{"compound": "film of ScSi on BP (001)", "method": "r2SCAN", "interface energy E_int [J/m^2]": 0.683}
{"compound": "P3_121 BeF2 (10-10) on P2/c ScTaO4 (010)", "method": "r2SCAN+rVV10", "work of interfacial separation [J/m^2]": 1.58, "shortest distance across the interface [angstrom]": 1.66, "interface dipole [eV]": 2.02}
{"compound": "InxGa1−xAs (x = 0.625)/In0.4375Al0.5Ga0.0625As heterojunction, (001) orientation, at the in-plane lattice constant of InP", "method": "HSE06 + SOC", "conduction band offset Ec(In0.4375Al0.5Ga0.0625As) − Ec(In0.625Ga0.375As) [eV]": 0.581, "valence band offset Ev(In0.625Ga0.375As) − Ev(In0.4375Al0.5Ga0.0625As) [eV]": 0.279, "calculated band gap of In0.625Ga0.375As [eV]": 0.536, "calculated band gap of In0.4375Al0.5Ga0.0625As [eV]": 1.40}
{"compound": "Fm-3m LiF(100) on I-42d AgAlSe2(101)", "method": "r2SCAN+rVV10 with HSE06 band edges", "valence band offset Ev(LiF) − Ev(AgAlSe2) [eV]": -5.26, "conduction band offset Ec(LiF) − Ec(AgAlSe2) [eV]": 4.27}
{"compound": "Pnma YF3 (010) covered by R3m GeTe (11-20)", "method": "r2SCAN+rVV10 with HSE06 band edges", "valence band offset Ev(GeTe) − Ev(YF3) [eV]": 6.13, "conduction band offset Ec(GeTe) − Ec(YF3) [eV]": -3.48}
{"compound": "R-3m RbYS2 (10-14) covered by P6_3/m PrBr3 (10-10)", "method": "r2SCAN+rVV10 with HSE06 band edges", "remark": "4f levels left out", "valence band offset Ev(PrBr3) − Ev(RbYS2) [eV]": -1.10, "conduction band offset Ec(PrBr3) − Ec(RbYS2) [eV]": -0.0116}
{"compound": "Ge/GaAs heterojunction, (110) orientation, at the in-plane lattice constant of Ge", "method": "HSE06 + SOC", "valence band offset Ev(Ge) − Ev(GaAs) [eV]": 0.582, "calculated band gap of Ge [eV]": 0.716, "calculated band gap of GaAs [eV]": 1.31, "experiment": "the interface of Ge with GaAs: valence band offset = 0.49 eV (Ge's edge is the higher, average over several GaAs faces, amorphous and crystalline Ge, photoemission)"}
{"compound": "Pn-3m Cu2O(111) on P63/mmc MoTe2(0001)", "method": "r2SCAN+rVV10 with HSE06 band edges", "valence band offset Ev(Cu2O) − Ev(MoTe2) [eV]": 0.0587, "conduction band offset Ec(Cu2O) − Ec(MoTe2) [eV]": 0.802}
{"compound": "Cmcm FeAl6 (111)/P-3m1 MgI2 (0001)", "method": "r2SCAN+rVV10 with HSE06 band edges", "remark": "this method failed a lab check: a barrier's change between two metals on one substrate", "n-SBH [eV]": 1.39, "p-SBH [eV]": 2.75}
{"compound": "Fm-3m MnO (100) covered by Fm-3m NaI (100)", "method": "r2SCAN+rVV10 with HSE06 band edges", "valence band offset Ev(NaI) − Ev(MnO) [eV]": -1.66, "conduction band offset Ec(NaI) − Ec(MnO) [eV]": -0.202}
{"compound": "I4/mcm TiSb2 (112) on F-43m ZnS (110)", "method": "r2SCAN+rVV10", "shortest distance across the interface [angstrom]": 2.50, "interface dipole [eV]": -0.301}
{"compound": "R-3m YOF (01-12) on I4/mmm Bi2O2Se (101), lattice match 3", "method": "r2SCAN+rVV10", "work of interfacial separation [J/m^2]": 0.484, "shortest distance across the interface [angstrom]": 2.45, "interface dipole [eV]": -0.0775}
{"compound": "Cd2GeON2", "space_group": "Cc", "method": "derived from HSE06 and from an estimate of the branch point (r2SCAN)", "shifted BPE referenced to the bottom of the conduction band [eV]": 0.55}
{"compound": "P6_3/mmc MnAs (10-10) on C2/m As2Te3 (001)", "method": "r2SCAN+rVV10", "shortest distance across the interface [angstrom]": 2.44, "interface dipole [eV]": 0.424}
{"compound": "Fm-3m Au(111) on Fm-3m K2PdCl6(111)", "method": "r2SCAN+rVV10", "shortest distance across the interface [angstrom]": 2.64, "interface dipole [eV]": -0.613}
{"compound": "Hf4Os3Zn", "space_group": "R-3m", "method": "r2SCAN", "magnetization M [μ_B/atom]": 0.00}
{"compound": "Pm-3m BaSnO3(100) on I4/mmm Ba3In2O6(001)", "method": "r2SCAN+rVV10", "work of interfacial separation [J/m^2]": 3.01, "shortest distance across the interface [angstrom]": 2.02, "interface dipole [eV]": 1.12}
{"compound": "DyTcB2", "space_group": "Pnma", "method": "r2SCAN", "bulk modulus B [GPa]": 196}
{"compound": "YGa3", "space_group": "Pm-3m", "method": "r2SCAN", "calculated energy gap [eV]": 0.00}
{"compound": "P4_2/mnm MoO2 (100) on I-42d AgAlTe2 (103), lattice match 2", "method": "r2SCAN+rVV10", "shortest distance across the interface [angstrom]": 1.75, "interface dipole [eV]": 0.669}
{"compound": "Fm-3m Au (111) on I4_1/a CaMoO4 (112)", "method": "r2SCAN+rVV10", "shortest distance across the interface [angstrom]": 2.31, "interface dipole [eV]": 0.323}
{"compound": "Pa-3 PdAs2 (100)/Pm-3m BaSnO3 (110), lattice match 3", "method": "r2SCAN+rVV10 with HSE06 band edges", "remark": "this method failed a lab check: a barrier's change between two metals on one substrate", "n-SBH [eV]": -0.522, "p-SBH [eV]": 3.11}
{"compound": "Pm-3m HoHg(110) on Fm-3m NaCl(100)", "method": "r2SCAN+rVV10 with HSE06 band edges", "remark": "this method failed a lab check: a barrier's change between two metals on one substrate; 4f levels left out", "n-SBH [eV]": 1.26, "p-SBH [eV]": 5.43}
{"compound": "Fm-3m Al (100) on Pm-3m SrTiO3 (100)", "method": "r2SCAN+rVV10", "remark": "this method failed a lab check: work of separation", "work of interfacial separation [J/m^2]": 1.56}
{"compound": "CoNi", "space_group": "Pbcm", "system": "(001) surface", "method": "r2SCAN", "γ_surf [J/m^2]": 2.22}
{"compound": "I4_1/amd Sn (110) on Fm-3m Na2S (111)", "method": "r2SCAN+rVV10", "shortest distance across the interface [angstrom]": 2.70, "interface dipole [eV]": 2.09}
{"compound": "P-3m1 Nd2O3 (01-11) on Pbam Ca2SnO4 (010), lattice match 2", "method": "r2SCAN+rVV10", "work of interfacial separation [J/m^2]": 1.73, "shortest distance across the interface [angstrom]": 2.03, "interface dipole [eV]": -1.22}
{"compound": "Ti8Pt5Be11", "space_group": "Pmm2", "method": "r2SCAN", "formation enthalpy [eV per atom]": -0.60}
{"compound": "Fm-3m KF(100) on R-3m Ba3As2O8(01-12)", "method": "r2SCAN+rVV10", "work of interfacial separation [J/m^2]": 0.443, "shortest distance across the interface [angstrom]": 2.48, "interface dipole [eV]": -0.761}
{"compound": "ErIr2Pt", "space_group": "P4/mmm", "system": "(210) surface", "method": "PBEsol", "work function Φ [eV]": 4.20}
{"compound": "Im-3m Mo (110)/P6_3mc AlN (10-10), lattice match 2", "method": "r2SCAN+rVV10 with HSE06 band edges", "remark": "this method failed a lab check: a barrier's change between two metals on one substrate", "n-SBH [eV]": 2.67, "p-SBH [eV]": 2.98}
{"compound": "Pnma BaCu2Se2 (001) covered by Pnma BaCu2S2 (001)", "method": "r2SCAN+rVV10 with HSE06 band edges", "valence band offset Ev(BaCu2S2) − Ev(BaCu2Se2) [eV]": -0.173, "conduction band offset Ec(BaCu2S2) − Ec(BaCu2Se2) [eV]": 0.169}